Calculated properties

## Na2AgAsS4 (space group Pmn21)
mTASK results
remark: doubtful
k (589 nm): 0.000

## ordered Cd0.2Hg0.2Mg0.1Zn0.5Se (space group Pm)
PBEsol results
remark: doubtful
k (589 nm): 0.402

## ZrSe (space group I41md)
PBEsol results
remark: doubtful
k (589 nm): 2.476

## Au3Ga2Pd3Sr2 (space group C2/m)
v2-sregTM results
remark: doubtful
k (589 nm): 3.419